First-principles data

Compound, System, Theory, Remark, "Log10 of the forward rate constant in s⁻¹ (200 °C, per site at unit coverages)", "Log10 of the forward rate constant in s⁻¹ (300 °C, per site at unit coverages)", "Log10 of the forward rate constant in s⁻¹ (400 °C, per site at unit coverages)", "Log10 of the backward rate constant in s⁻¹ (300 °C, per site at unit coverages)"
the reaction Ru(cymene)(chd)* + O* → Ru(cyclo[CH2CHCHCHCHCH])(cymene)* + OH* on Ru(10-11), "chd: 1,3-cyclohexadiene, cymene: p-cymene", harmonic transition-state theory on rev-vdW-DF2, this method missed its lab check on barriers, -5.1, -1.9, 0.3, -28.1